Simulation summary

Within ωB97M-V/SMD//B3LYP-D4, the TS1 structure on the aqueous-phase pathway for Hf–O scission of Hf(OH)3-OHf(OH)3 (a molecular model of HfO2) by the HF2⁻ anion (1 further explicit water, etchant at 1 mol/L, a path on which the metal first binds the new group; at this point: Hf-F forms) is found to have a Wiberg index of the scissile Hf–O bond to the leaving group of 0.93, a q_IAO(central Hf) of 1.81 e, a q_IAO(leaving O) of -0.87 e and a Wiberg bond order (WBO) of the forming hafnium–fluorine bond of 0.07. the third transition state in the aqueous cleavage of the Hf-O bond of Hf(OH)3-OZr(OH)3 (a cluster model of doped or mixed HfO2) by HF2⁻ (3 further explicit waters, etchant at 1 mol/L, a path on which the metal first binds the new group; at this point: 2 H transfers) was studied in ωB97M-V/SMD//B3LYP-D4, where its Wiberg index of the scissile Hf–O bond to the leaving group equals 0.53, its q_IAO(central Hf) equals 1.79 e and its q_IAO(leaving O) equals -0.85 e.